First-principles data

Diffusion of oxygen-site carbon via oxygen vacancies in c-indium oxide (path: the lowest for long-range travel, charge 0) was studied in hybrid DFT (HSE06) (remark: depends on the cell's size; a rival form or path lies close; not checked against measurements), where its lowest principal value of the migration dipole tensor, P_saddle − ⟨P_ground⟩ with the ground state averaged over its orientations (positive when it dilates the lattice) equals -7.4 eV, its intermediate principal value of the saddle-point elastic dipole tensor relative to the orientation-averaged ground state (positive = expansive) equals 4.1 eV and its largest principal value of the saddle-point elastic dipole tensor relative to the orientationally averaged ground-state dipole tensor (positive for lattice expansion) equals 9.5 eV. An In atom (bonded to 5 O; 3.91 Å from the defect) at an O vacancy (charge 0; the missing O was bonded to 2 In and 2 Ga; nearest metals Ga at 1.5 Å, Ga at 1.7 Å, In at 2.3 Å, In at 2.4 Å and Ga at 3.4 Å) in amorphous 4:1:1 indium-gallium-zinc oxide was studied in HSE06 on r2SCAN geometries (remark: such values missed their lab check, which had only other elements; a learned potential made the glass; the structure isn't a minimum in HSE06), where its ¹¹⁵In quadrupole coupling C_Q (eQV_zz/h) equals -250 MHz. MnP-type RhSb (geometry optimized at the r²SCAN level, axis convention b < a < c) was studied in LAK + Boltzmann transport with a constant relaxation time (remark: the same calculation in r2SCAN missed its lab check on Hall coefficients for a constant mean free path; the mean Hall coefficient's sign depends on the scattering that is assumed), where its ordinary Hall coefficient for B ∥ a and ωcτ ≪ 1 at 295 K (RH < 0 for electrons) equals 3.30 ×10⁻¹⁰ m³/C, its weak-field ordinary Hall coefficient at 295 K with the magnetic field along the b axis equals -4.72 ×10⁻¹⁰ m³/C, its ordinary part of the weak-field Hall coefficient at 295 K for H//c (RH < 0 if electron-like) equals 6.63 ×10⁻¹⁰ m³/C and its ordinary Hall coefficient R0 in the weak-field limit at 295 K, averaged over directions (negative for electron-like carriers) equals 1.73 ×10⁻¹⁰ m³/C. Oxygen on the nitrogen site in β-silicon nitride (lowest formation energy configuration for each q) was studied in DFT (r2SCAN) (remark: a doubtful state; not checked against measurements), where its (1+/1−) transition level above the valence band equals 3.32 eV, its d(ET − EV)/dp, +1/-1 level equals 9 meV/GPa and its pressure coefficient of the energy separation from the (+1/-1) level up to the CBM equals 5 meV/GPa. Within B2GP-PLYP-D3(BJ)//ωB97X-D3(BJ), the gas-phase electron-impact dissociative ionization ClO + e⁻ → O⁺ + Cl + 2e⁻ (remark: not checked against measurements) is found to have a thermochemical threshold at 0 K of 16.17 eV. Within ωB97M-V//ωB97X-D3(BJ), gaseous WF(OH)⁻ (anion of: fluoro(hydroxo)tungsten) is found to have a multiplicity of the most stable spin state of 4. the second transition state in the aqueous cleavage of the Si-Si bond of SiH(GeH3)2-SiH3 (a cluster model of SiGe) by water (3 further explicit waters, in pure water, direct path with no adduct; at this point: 3 H transfers) was studied in B3LYP-D4/C-PCM, where its r(Si–Si_leaving) equals 4.153 Å and its imaginary frequency magnitude equals 480 cm⁻¹. gaseous SiMeF3 (name: trifluoro(methyl)silane) was studied in ωB97M-V//ωB97X-D3(BJ) (remark: the ion is at best metastable), where its Si(3p) character of the attached electron's orbital at the anion's equilibrium geometry equals 39 %, its Si(3s) character of the attached electron's orbital at the anion's equilibrium geometry equals 25 %, its F(2p) character of the attached electron's orbital at the anion's equilibrium geometry equals 17 %, its fraction of the excess-electron orbital not spanned by the occupied free-atom shells at the anion equilibrium geometry equals 11 % and its root-mean-square radius of the excess electron's orbital at the optimized anion geometry equals 1.9 Å. Within scalar-relativistic MP2, an isolated neutral Cl–Hf atom pair (ΔE = E_pair − ΣE_atom, lowest electronic state identified) (remark: not checked against measurements) is found to have an interatomic potential at 0.4 Å of 3311.2 eV, an interatomic potential at 0.45 Å of 2333.1 eV, an interatomic potential at 0.5 Å of 1666.3 eV, an interatomic potential at 0.6 Å of 904.4 eV, an interatomic potential at 0.7 Å of 531.8 eV and an interatomic potential at 0.8 Å of 326.3 eV. Within DFT (r2SCAN), an O atom (bonded to 3 In and 1 Zn at 1.99 to 2.26 Å) in amorphous 4:2:3 indium-gallium-zinc oxide (defect-free, melt-quenched sample 2) (remark: such values missed their lab check; a learned potential made the glass) is found to have a ¹⁷O C_Q of 2.23 MHz and a quadrupolar asymmetry of 0.60. Within RPBE on r2SCAN+rVV10 geometries, Al adatom on free-standing 1L 1H-WSe2 with a V_W + 3V_Se defect complex of adjacent sites, cut from the upper face (remark: not checked against measurements; leaving the opening costs more) is found to have a penetration barrier through the sheet from the most stable site of 1.64 eV. W(CO)6 on partially silylated alpha-cristobalite SiO2(101) with 2.4 OSiMe3 and 2.4 OH per nm² (coverage 0.61 × 10¹⁴ cm⁻², molecular state) was studied in ωB97M-V//r2SCAN+rVV10 (remark: not checked against measurements; one of several forms of this termination), where its adsorption energy E_ads (negative = exothermic) equals -0.55 eV. The reaction Si-Si + H2O → Si-OH + H-Si of one molecule with one Si-Si bond in amorphous Si:H at 10 at.% H concentration (cell composition H12Si108) (reaction at one typical bond 2.35 Å long, with 4 Si around the attacked silicon and 4 Si around the outgoing one, whose remaining bonds lie 98°, 100° and 102° from the reacting bond) was studied in rev-vdW-DF2 on r2SCAN+rVV10 geometries (remark: barely checked against measurements; a learned potential made the glass; other bonds change too; probably about 0.2 eV too low, to judge by coupled cluster on molecules; the highest of 3 saddles), where its E_act with respect to the molecule's most favorable state next to the bond equals 0.82 eV. Within transition-state theory on rev-vdW-DF2//r2SCAN+rVV10, the reaction [C4H9O3P]H* + Ru(EtCp)2 → [C4H9O3P]Ru(EtCp)* + EtCpH (Ru(EtCp)2 = bis(ethylcyclopentadienyl)ruthenium) at a full inhibitor layer of butylphosphonic acid (bound by BuPO3H2 → PC4H10O3* + ½ H2; 5.6 per nm²), less one molecule per cell, on bare TiN(100) (1.78 nm² cell, gas at 10 Pa) (remark: not checked against measurements; from a constrained structure, not a true saddle; the final products' energy is unknown; with estimated vibrations) is found to have a log10 of the net turnover frequency in s⁻¹ at 150 °C, neglecting competing reactions of -75.4, a log10 of the net turnover frequency in s⁻¹ at 250 °C, neglecting competing reactions of -61.2 and a log10 of the net turnover frequency in s⁻¹ at 350 °C, neglecting competing reactions of -51.5. Within transition-state theory on ωB97M-V//PBE0-D3(BJ), the gas-phase reaction SnCl3(NEtMe) → SnHCl3 + MeN=CHMe (remark: not checked against measurements) is found to have a log10 k∞ (s⁻¹) at 200 °C of -11.5, a log10 k∞ (s⁻¹) at 300 °C of -7.1 and a log10 k∞ (s⁻¹) at 400 °C of -4.1. Within PBEsol + Landauer transport, Si substituting for Co at the Σ5 (310)[001] symmetric tilt grain boundary in fluorite CoSi2 (solute coverage 1.12 atoms/nm²) (remark: the same calculation in r2SCAN missed its lab check on pure metals' clean boundaries; a lower structure may exist; may not be converged) is found to have a solute contribution to the specific grain boundary resistance of 0.31 fΩ m², a RA of 2.54 fΩ m², a mean electron reflectance of 67.3 % and an areal Landauer conductance of 0.2647 ×10¹⁵ S/m². Within PBEsol (partly with r2SCAN force constants) + T-matrix and Boltzmann transport, niobium on the gallium site in indium gallium zinc oxide [No. 160] (ordered host, defect charge +2, carrier scattering of phonons omitted, direction-averaged) (remark: the same calculation in r2SCAN missed its lab check on dopants that give free carriers; the defect's scattering is probably a little low; the real, disordered material conducts heat much less well) is found to have a κL at 300 K with 1 × 10¹⁷ defects/cm³ of 23.2 W/m-K, a lattice thermal conductivity at 300 K for a defect concentration of 1 × 10¹⁸ cm⁻³ of 23.2 W/m-K, a phonon thermal conductivity at 300 K and a defect density of 1 × 10¹⁹ cm⁻³ of 22.9 W/m-K, a lattice contribution to the thermal conductivity at 300 K with 1 × 10²⁰ defects per cm³ of 20.8 W/m-K and a phononic thermal conductivity at 300 K with 1 × 10²¹ defects per cubic centimetre of 13.8 W/m-K. An O atom (bonded to 3 In and 1 Ga; 3.70 Å from the defect) at interstitial H (charge +1; as a hydroxyl; nearest metals In at 2.5 Å, In at 2.6 Å, In at 2.8 Å, In at 2.9 Å and In at 2.9 Å) in amorphous 10:1:1 indium-gallium-zinc oxide was studied in DFT (r2SCAN) (remark: such values missed their lab check; a learned potential made the glass; the structure isn't a minimum in HSE06; includes a lasting rearrangement of the glass), where its ¹⁷O C_Q equals -3.68 MHz and its quadrupolar asymmetry equals 0.37. the gas-phase reaction AlH2(Me-amd) → AlH + HMe-amd (HMe-amd: N,N'-dimethylacetamidine, Me-amd: N,N'-dimethylacetamidinate) was studied in RPBE//PBE0-D3(BJ) (remark: the same calculation in ωB97M-V missed its lab check on main-group barriers; the saddle lies below the separated products; a bond opens before this saddle, over an unknown barrier), where its enthalpy barrier at 298 K for one step equals 233.2 kJ mol⁻¹. Within r2SCAN-D4//ωB97X-D3(BJ), the gas-phase dissociative ionization e⁻ + TeEtF → TeF + C2H5⁺ + 2 e⁻ (remark: not checked against measurements) is found to have a thermochemical threshold at 0 K of 10.34 eV. Within RPBE, a 4-atom Cu cluster on bare tetragonal W2N(001), of the β-Mo2N type (lowest form found, unreacted with the surface) (remark: the same calculation in r2SCAN+rVV10 missed its lab check; the surface is metastable, as it has a lower form) is found to have an average adatom–adatom binding energy per atom of the cluster, isolated-adatom reference (positive = attractive) of 0.02 eV, a ΔE for detaching one adatom to infinite separation on the surface of 0.16 eV, an excess energy per atom relative to the bulk metal of 0.11 eV, an average binding energy per atom of the supported cluster, free-atom reference (positive = bound) of 2.92 eV and a binding energy relative to separate adsorbed clusters of 2 and 2 atoms (positive if bound) of 1.24 eV. O interstitial at the 53° asymmetric GB (12 -10 -2 3)/(-4 -6 10 13) in hcp Ru (site 118 of 161, sorted from most to least stable with an ML potential, 0.77 solute atoms nm⁻²) was studied in DFT (r2SCAN) (remark: not checked against measurements), where its impurity segregation energy from the most stable site in the ruthenium bulk (negative if the impurity is bound) equals -0.37 eV. outward diffusion of S at the Ir(111) surface (1.7 S atoms/nm², from its most stable site up to 2.15 Å deep to that on the surface) was studied in rev-vdW-DF2 (remark: not checked against measurements; metastable, as a structure with a displaced host atom lies lower), where its overall activation energy (no ZPE) equals 0.03 eV, its zero-point vibrational energy (ZPVE) correction to the barrier height equals -0.03 eV and its frequency factor at 300 °C equals 7.7e+12 s⁻¹. Within PBEsol ΔSCF on r2SCAN geometries, an O atom (bonded to 1 Hf at 2.08 Å and 3 Mo at 2.11 to 2.34 Å; 1.4 Å outside the electrode's outer plane) in a stack of Mo(110)/m-HfO2(010)/Mo(110) MIM structure with 5.6 added oxygen atoms per nm² (remark: atoms' shifts narrowly missed their lab check; one small model of the interface; the oxide's binding energies are probably too high) is found to have an O 1s core-electron binding energy (CEBE) from the Fermi level, with one-line calibration to experiment of 531.10 eV.